Computed values

Q: What does r2SCAN+SOC give for the (010) surface of Ge5Si3C2 in Imm2 (5.4 Å film)?
A: The density of states within about 0.2 eV of the Fermi energy is 0.241 states/eV per atom.